First-principles data

An O atom (bonded to 1 In and 2 Ga; 2.80 Å from the defect) at an O vacancy (charge +2; the missing O was bonded to 1 In and 2 Ga; nearest metals Ga at 1.8 Å, In at 2.1 Å, Ga at 2.6 Å, Ga at 3.2 Å and In at 3.3 Å) in a-InGaO (In:Ga = 1:2) was studied in LAK on r2SCAN geometries (remark: such values missed their lab check; a learned potential made the glass; includes a lasting rearrangement of the glass), where its electric quadrupole coupling constant C_Q of the O-17 nucleus equals 5.12 MHz.
Within LAK on r2SCAN geometries, an O atom (bonded to 4 Zn; 2.86 Å from the defect) at an O vacancy with one H 3.8 Å away (charge -1; as H on metal; the missing O was bonded to 1 In, 1 Ga and 2 Zn; the metals nearest to the vacant site are Zn at 1.6 Å, In at 1.6 Å, Zn at 2.1 Å, Zn at 2.4 Å and Ga at 2.9 Å) in a-InGaZnO (In:Ga:Zn = 1:1:4) (remark: such values missed their lab check; a learned potential made the glass; it may ionize in a larger cell; metals trap two of the electrons, and in HSE06 such forms are almost never as stable as charge +1) is found to have an electric quadrupole coupling constant C_Q of the O-17 nucleus of -2.41 MHz.
An O atom (of a hydroxyl; neighbours Zn at 2.01 Å (which has 5 O), Ga at 2.16 Å (5 O), In at 2.31 Å (5 O); H at 0.967 Å; 0.97 Å from the defect) at interstitial H (charge -1; as a hydroxyl; nearest metals Zn at 2.4 Å, In at 2.5 Å, In at 2.5 Å, Ga at 2.7 Å and Ga at 2.7 Å) in a-InGaZnO (In:Ga:Zn = 2:3:1) was studied in HSE06 on r2SCAN geometries (remark: such values missed their lab check; a learned potential made the glass; metals trap two of the electrons, and in HSE06 such forms are almost never as stable as charge +1), where its electric quadrupole coupling constant C_Q of the O-17 nucleus equals -6.68 MHz and its η (EFG) equals 0.28.
Within r2SCAN with semicore states, an O atom (bonded to 1 In, 1 Ga and 1 Zn at 1.82 to 2.07 Å) in amorphous In-Ga-Zn oxide (In:Ga:Zn = 1:2:1) (defect-free, quenched sample 5) (remark: such values missed their lab check; a learned potential made the glass) is found to have an electric quadrupole coupling constant C_Q of the O-17 nucleus of 5.81 MHz.
An O atom (neighbours Ga at 1.83 Å (which has 4 O), Ga at 1.90 Å (4 O), Zn at 2.00 Å (4 O); 2.4 Å from the defect) at an O vacancy (charge +2; the missing O was bonded to 2 Ga and 1 Zn; nearest metals Ga at 2.3 Å, Zn at 2.4 Å, Ga at 2.6 Å, Ga at 3.5 Å and Ga at 3.6 Å) in a-InGaZnO (In:Ga:Zn = 1:4:1) was studied in LAK on r2SCAN geometries (remark: such values missed their lab check; a learned potential made the glass), where its electric quadrupole coupling constant C_Q of the O-17 nucleus equals 4.78 MHz and its η (EFG) equals 0.78.
Within HSE06 on r2SCAN geometries, an O atom (bonded to 3 Ga; 3.20 Å from the defect) at an O vacancy with one H 2.4 Å away (charge -1; as H on metal; the missing O was bonded to 2 Ga and 1 Zn; the metals nearest to the vacant site are Ga at 1.5 Å, Zn at 1.7 Å, Ga at 2.1 Å, Ga at 2.6 Å and Ga at 2.9 Å) in a-GaZnO (Ga:Zn = 5:1) (remark: such values missed their lab check; a learned potential made the glass; metals trap two of the electrons; the sign means little, as η is near 1) is found to have an electric quadrupole coupling constant C_Q of the O-17 nucleus of 4.65 MHz.
An O atom (bonded to 1 Ga and 3 Zn; 3.37 Å from the defect) at an O vacancy holding two H (charge +2; as one H on metal and a hydroxyl; the missing O was bonded to 2 Ga and 1 Zn; nearest metals Ga at 1.9 Å, Ga at 1.9 Å, Ga at 2.9 Å, Zn at 3.0 Å and Zn at 3.3 Å) in amorphous Ga-Zn oxide (Ga:Zn = 1:2) was studied in HSE06 on r2SCAN geometries (remark: such values missed their lab check; a learned potential made the glass), where its electric quadrupole coupling constant C_Q of the O-17 nucleus equals -2.33 MHz.
An O atom (bonded to 4 In at 2.13 to 2.53 Å) in a-InZnO (In:Zn = 1:2) (non-defective cell, melt-quench realization 3) was studied in LAK on r2SCAN geometries (remark: such values missed their lab check; a learned potential made the glass), where its electric quadrupole coupling constant C_Q of the O-17 nucleus equals 2.15 MHz.
An O atom (bonded to 3 In; 3.65 Å from the defect) at an O vacancy (charge 0; the missing O was bonded to 3 In; nearest metals In at 1.7 Å, In at 2.1 Å, In at 3.4 Å, In at 3.6 Å and In at 3.8 Å) in a-InZnO (In:Zn = 2:1) was studied in LAK on r2SCAN geometries (remark: such values missed their lab check; a learned potential made the glass; it may ionize in a larger cell), where its electric quadrupole coupling constant C_Q of the O-17 nucleus equals 4.70 MHz.
Within HSE06 on r2SCAN geometries, an O atom (bonded to 1 In and 3 Zn; 3.79 Å from the defect) at interstitial H (charge -1; as a hydroxyl; nearest metals Ga at 2.3 Å, Zn at 2.4 Å, In at 3.0 Å, Ga at 3.1 Å and In at 3.1 Å) in a-InGaZnO (In:Ga:Zn = 1:1:2) (remark: such values missed their lab check; a learned potential made the glass; it may ionize in a larger cell; metals trap two of the electrons, and in HSE06 such forms are almost never as stable as charge +1) is found to have an electric quadrupole coupling constant C_Q of the O-17 nucleus of 2.67 MHz.
An O atom (bonded to 2 Ga and 1 Zn at 1.84 to 1.98 Å) in amorphous Ga-Zn oxide (Ga:Zn = 1:1) (defect-free, quenched sample 7) was studied in LAK on r2SCAN geometries (remark: such values missed their lab check; a learned potential made the glass), where its electric quadrupole coupling constant C_Q of the O-17 nucleus equals 4.47 MHz.
An O atom (bonded to 4 Zn; 2.97 Å from the defect) at an O vacancy holding one H (charge +1; as H on metal; the missing O was bonded to 4 Zn; nearest metals Zn at 1.9 Å, Zn at 2.0 Å, Zn at 2.1 Å, Zn at 3.1 Å and Zn at 3.1 Å) in a-InZnO (In:Zn = 1:5) was studied in LAK on r2SCAN geometries (remark: such values missed their lab check; a learned potential made the glass; the sign means little, as η is near 1), where its electric quadrupole coupling constant C_Q of the O-17 nucleus equals 2.21 MHz.
Within LAK on r2SCAN geometries, an O atom (bonded to 3 Ga; 3.04 Å from the defect) at an O vacancy holding one H (charge -1; as H on metal; the missing O was bonded to 1 In and 2 Ga; nearest metals Ga at 1.6 Å, In at 1.7 Å, Ga at 2.2 Å, Ga at 3.3 Å and In at 3.4 Å) in a-InGaO (In:Ga = 1:5) (remark: such values missed their lab check; a learned potential made the glass; metals trap two of the electrons, and in HSE06 such forms are almost never as stable as charge +1; includes a lasting rearrangement of the glass) is found to have an electric quadrupole coupling constant C_Q of the O-17 nucleus of 5.07 MHz.
Within r²SCAN, an O atom (bonded to 2 Ga and 1 Zn; 3.08 Å from the defect) at an O vacancy (charge +2; the missing O was bonded to 2 Ga and 1 Zn; nearest metals Zn at 2.2 Å, Ga at 2.7 Å, Ga at 3.3 Å, Ga at 3.5 Å and Zn at 3.5 Å) in a-GaZnO (Ga:Zn = 2:1) (remark: such values missed their lab check; a learned potential made the glass) is found to have an electric quadrupole coupling constant C_Q of the O-17 nucleus of 6.59 MHz and a η (EFG) of 0.28.
Within HSE06 on r2SCAN geometries, an O atom (bonded to 1 In, 1 Ga and 2 Zn; to 1 Ga and 2 Zn without the defect; 3.68 Å from the defect) at an O vacancy (charge 0; the missing O was bonded to 1 In, 1 Ga and 2 Zn; nearest metals Ga at 1.7 Å, Zn at 2.0 Å, In at 2.4 Å, Zn at 2.5 Å and Ga at 3.2 Å) in a-InGaZnO (In:Ga:Zn = 3:2:1) (remark: such values missed their lab check; a learned potential made the glass) is found to have an electric quadrupole coupling constant C_Q of the O-17 nucleus of 3.71 MHz.
An O atom (bonded to 2 In and 1 Ga; 3.37 Å from the defect) at an O vacancy (charge 0; the missing O was bonded to 3 Ga; nearest metals Ga at 1.4 Å, Ga at 1.9 Å, Ga at 2.3 Å, In at 3.4 Å and Ga at 3.7 Å) in a-InGaO (In:Ga = 1:1) was studied in r²SCAN (remark: such values missed their lab check; a learned potential made the glass), where its electric quadrupole coupling constant C_Q of the O-17 nucleus equals 5.36 MHz and its η (EFG) equals 0.09.
Within LAK on r2SCAN geometries, an O atom (bonded to 4 In at 2.11 to 2.50 Å) in a-InGaZnO (In:Ga:Zn = 4:1:1) (non-defective cell, melt-quench realization 6) (remark: such values missed their lab check; a learned potential made the glass) is found to have an electric quadrupole coupling constant C_Q of the O-17 nucleus of 1.70 MHz.
An O atom (bonded to 2 In and 2 Ga; 2.58 Å from the defect) at an O vacancy (charge 0; the missing O was bonded to 1 In and 2 Ga; nearest metals Ga at 1.5 Å, In at 2.1 Å, Ga at 2.1 Å, In at 3.0 Å and In at 3.5 Å) in amorphous In-Ga oxide (In:Ga = 2:1) was studied in LAK on r2SCAN geometries (remark: such values missed their lab check; a learned potential made the glass), where its electric quadrupole coupling constant C_Q of the O-17 nucleus equals -2.12 MHz.
Within LAK on r2SCAN geometries, an O atom (bonded to 4 In at 2.07 to 2.55 Å) in amorphous In-Zn oxide (In:Zn = 5:1) (defect-free, quenched sample 3) (remark: such values missed their lab check; a learned potential made the glass) is found to have an electric quadrupole coupling constant C_Q of the O-17 nucleus of 3.23 MHz.
An O atom (bonded to 4 In; 3.09 Å from the defect) at an O vacancy holding one H (charge +1; as H on metal; the missing O was bonded to 2 In and 2 Zn; nearest metals In at 1.9 Å, Zn at 2.0 Å, Zn at 2.4 Å, In at 2.6 Å and Ga at 3.5 Å) in a-InGaZnO (In:Ga:Zn = 5:1:3) was studied in LAK on r2SCAN geometries (remark: such values missed their lab check; a learned potential made the glass), where its electric quadrupole coupling constant C_Q of the O-17 nucleus equals 1.91 MHz.
Within r²SCAN, an O atom (neighbours Ga at 1.89 Å (which has 4 O), Zn at 2.01 Å (4 O), Zn at 2.15 Å (3 O), In at 2.21 Å (6 O); 2.66 Å from the defect) at interstitial H (charge -1; as H on metal; nearest metals Zn at 1.6 Å, Zn at 1.7 Å, In at 3.1 Å, In at 3.4 Å and Zn at 3.4 Å) in a-InGaZnO (In:Ga:Zn = 5:1:6) (remark: such values missed their lab check; a learned potential made the glass; usually not the lowest form at this charge; includes a lasting rearrangement of the glass; the sign means little, as η is near 1) is found to have an electric quadrupole coupling constant C_Q of the O-17 nucleus of 2.88 MHz and a η (EFG) of 0.97.
Within r2SCAN with semicore states, an O atom (bonded to 3 In and 1 Zn at 2.01 to 2.25 Å) in a-InGaZnO (In:Ga:Zn = 2:1:3) (non-defective cell, melt-quench realization 4) (remark: such values missed their lab check; a learned potential made the glass) is found to have an electric quadrupole coupling constant C_Q of the O-17 nucleus of -2.99 MHz.
An O atom (bonded to 3 In and 1 Ga; 3.15 Å from the defect) at an O vacancy holding two H (charge +2; as one H on metal and a hydroxyl; the missing O was bonded to 1 In, 1 Ga and 1 Zn; nearest metals Ga at 1.7 Å, In at 2.3 Å, Zn at 2.4 Å, In at 3.3 Å and Zn at 3.4 Å) in a-InGaZnO (In:Ga:Zn = 2:1:2) was studied in HSE06 on r2SCAN geometries (remark: such values missed their lab check; a learned potential made the glass; the sign means little, as η is near 1), where its electric quadrupole coupling constant C_Q of the O-17 nucleus equals 3.71 MHz.
An O atom (bonded to 2 In and 2 Zn; 3.31 Å from the defect) at an O vacancy (charge +2; the missing O was bonded to 2 Ga and 1 Zn; nearest metals Ga at 1.8 Å, Zn at 1.9 Å, Ga at 2.7 Å, In at 3.1 Å and Zn at 3.1 Å) in a-InGaZnO (In:Ga:Zn = 1:3:6) was studied in r²SCAN (remark: such values missed their lab check; a learned potential made the glass), where its electric quadrupole coupling constant C_Q of the O-17 nucleus equals 3.59 MHz and its η (EFG) equals 0.20.